First-principles data

PBEsol ΔSCF on r2SCAN+rVV10 geometries gives a surface Ge atom (bonded to 3 Ge, and to C of the adsorbate; 0.4 Å below the adsorbate-free surface's top heavy atom) beside reacted GaMe3 (split into C2H6Ga (on Ge) and CH3 (on Ge)) on adsorbate-free Ge(100) with buckled Ge-Ge dimers in a p(2×2) arrangement (adsorption density 0.78 nm⁻²) (remark: its lab check passed, but had no case like this; a 3p hole stands in for the 3d one; other products may be lower) a core-level Ge 3d5/2 binding energy (from the vacuum level of the adsorbate-free surface, calibrated to one measured line) of 33.78 eV and a core-level Ge 3d5/2 binding-energy shift (relative to the substrate's own line) of -0.04 eV.
PBEsol ΔSCF on r2SCAN+rVV10 geometries predicts that the p(2×2) asymmetric-dimer phase of clean Si0.5Ge0.5(100) (remark: one random arrangement of the alloy; a 3p hole stands in for the 3d one) has a core-level Ge 3d5/2 binding energy (interior line, about 4 Å deep, from the vacuum level, calibrated to one measured line) of 33.93 eV.